A two-dimensional (2D) nanosheet of ZrTi2Se6 was studied in DFT (PBEsol), where its electron work function equals 5.45 eV.